First-principles data

Within PBEsol, V6Zn2C (I4/mmm) is found to have an E_form of -0.14 eV/atom.
SrGa2Te4 (Cccm) was studied in HSE06, where its E_form equals -0.89 eV/atom.